DFT results

## Ga₆N₂PAs₃ (P1), V_{Ga}⁰ defect (site 5 of 6), 24-atom host supercell, chemical potentials taken from the elemental phases
hybrid DFT (HSE06) results
remark: doubtful: it includes the strain energy of another functional's geometry
formation energy: 3.40 eV